Simulation summary

ZnSiAsP (I212121, orthorhombic) by Boltzmann equation in r²SCAN -> fractional contribution of intermode tunnelling to κ_ph at T = 300 K from the phonon Boltzmann equation in r2SCAN 0.41 %, lattice thermal conductivity anisotropy ratio κ_max/κ_min at 300 K (BTE, r2SCAN) 1.08, 300 K lattice thermal conductivity (LTC) in the lowest-κ direction from r2SCAN Boltzmann transport calculations 19.06 W/m·K, mean relative spectral width of the phonon modes at 300 K from Boltzmann transport theory at the r²SCAN level 0.71 %, average lattice thermal conductivity at 300 K from the Boltzmann transport equation with r2SCAN 19.93 W/m·K
Sm7ScMo6O30 (R-3, rhombohedral) by r²SCAN+U -> incompressibility 139 GPa
Bi6WO12 (R-3, rhombohedral), temperature: 900, bands: hse06, carriers: electrons, doping: 19 by strained cells' stresses (r²SCAN) -> longitudinal elastic modulus (AMSET input) 104 GPa
VF2 (P-3m1), temperature: 300 by r²SCAN+U+rVV10 -> r2SCAN+U BTE 4ph share of heat-carrying phonon scattering at T = 300 K 11.1 %, thermal-conductivity-weighted median phonon mean free path Λ_50 at 300 K (Boltzmann transport, r2SCAN with Hubbard U) 23.8 nm